{"formula": "monoclinic SbGaCl6", "sg": "C2", "xc": "r²SCAN+D3(BJ)", "mean electron effective mass [electron masses]": 1.33}
{"formula": "KCN", "sg": "R3m", "case": "at 5 GPa", "xc": "hybrid DFT (HSE06)", "mean electron effective mass [electron masses]": 0.77}